[HISS] near-interfacial Si atom occupying one C site in a stack of SiO2 on the polar planes of 4H-SiC, 0.4 Å into the 4H-SiC from interface 2, the C face, (000-1), of 4H-SiC against SiO2, at a site bonded to 4 Si (remark: one site in one model; includes a wider rearrangement of the stack; the same calculation in HSE06 missed its lab check): effective correlation energy U (charge +1) = 1.50 eV
[DFT-r2SCAN] interstitial O in amorphous InGaZnO4 (cooling rate of 270 × 10¹² K/s), at a site where it rests at charge 0 as a peroxide ion, with O bonded to Zn at 2.00 Å, In at 2.07 Å, Ga at 2.30 Å, and O bonded to Ga at 1.95 Å, In at 2.31 Å, In at 2.56 Å (remark: a learned potential made the glass; not checked against measurements, and a related check on crystals missed; a single hole may be bound too weakly; one site in one model; includes a lasting rearrangement of the glass): effective correlation energy U = -0.26 eV